Formula	Symmetry	Functional	Result
Ga3AsTe3	R3m	HSE06	calculated least direct gap 1.47 eV; calculated band gap with spin-orbit coupling 1.23 eV
triclinic TlIn₃O₄(OH)₄	P1̄, triclinic	HSE06+D3	calculated band gap 2.78 eV